First-principles data

| Crystal | Case | Functional | Remark | Highest phonon wavenumber at q = 0 (without LO–TO splitting) [cm^-1] |
|---|---|---|---|---|
| B2 TiRu | uniaxial strain ∥ [111]: -4.5%, transverse dimensions constant | SevenNet-l3i5 (machine-learned potential) | without LO-TO splitting | 227 |